Simulation summary

[DFT-r2SCAN] stannite-type CZGS: κL along the highest-κ direction at room temperature (r2SCAN, BTE) = 9.76 W m⁻¹ K⁻¹
[DFT-r2SCAN] NaZn2ScO4 [R-3m], temperature: 300: κL along the highest-κ direction at room temperature (r2SCAN, BTE) = 15.88 W m⁻¹ K⁻¹, Tr(κL)/3 of the isotopically pure material at room temperature (BTE, r2SCAN functional) = 13.20 W m⁻¹ K⁻¹, four-phonon contribution to the total scattering rate of heat-carrying phonons at room temperature (BTE, r2SCAN) = 7.9 %, MFP below which phonons contribute 50% of κ_lat at room temperature (r²SCAN, BTE) = 24.3 nm, lattice thermal conductivity along the a axis at room temperature from the Boltzmann transport equation with r2SCAN = 15.88 W m⁻¹ K⁻¹, κ_lat,b (300 K, BTE, r2SCAN) = 15.88 W m⁻¹ K⁻¹
[r2SCAN+rVV10] ZnHgSe2 [P3221, no. 154]: κL along the highest-κ direction at room temperature (r2SCAN, BTE) = 1.57 W m⁻¹ K⁻¹
[DFT-r2SCAN] Gd2Si2O7 [C2/m], temperature: 300 (remark: without scattering by spins): κL along the highest-κ direction at room temperature (r2SCAN, BTE) = 8.07 W m⁻¹ K⁻¹, Tr(κL)/3 of the isotopically pure material at room temperature (BTE, r2SCAN functional) = 6.19 W m⁻¹ K⁻¹, lattice thermal conductivity along the a axis at room temperature from the Boltzmann transport equation with r2SCAN = 8.05 W m⁻¹ K⁻¹, κ_lat,b (300 K, BTE, r2SCAN) = 4.43 W m⁻¹ K⁻¹, r2SCAN BTE lattice thermal conductivity along c at room temperature = 5.97 W m⁻¹ K⁻¹